Computed values

clean TiN(100) surface, C atom (bonded to 3 H and C; one of 3 alike) of intact adsorbed AlEt3, coverage 0.86 per nm²
functional: RPBE ΔSCF on r2SCAN+rVV10 geometries
remark: its lab check passed, but had no case like this; the hole is probably overscreened in this small cell
Fermi-referenced C 1s XPS binding energy calibrated to a single measured peak: 285.61 eV

loss of H₂O⁺ from gaseous GaH(OH₂)⁺ to leave neutral GaH
functional: ωB97M-V//ωB97X-D3(BJ)
remark: not checked against measurements
0 K dissociation energy: 5.35 eV